| Compound | Case | Functional | Remark | Bader charge of the reacting Al atom at the transition state [e] | Bader charge of the reacting O atom at the transition state [e] | Bader charge of the reacting W atom at the transition state [e] | Bader charge of the reacting F atom at the transition state [e] |
|---|---|---|---|---|---|---|---|
| amorphous Al2O3 with 7.2×10¹⁴ OH/cm² | reaction WF6 → WF5* + F* at a full inhibitor layer of bis(dimethylamino)dimethylsilane (bound by SiMe2(NMe2)2 + H* → SiC4H12N* + C2H7N; 1.8 per nm²), less one molecule per cell,, slab cell with a surface area of 1.11 nm² | r2SCAN+rVV10 | one patch of a glass that a learned potential made; other bonds change too; the slab has a lower form | 2.61 | -0.99 | 3.35 | -0.87 |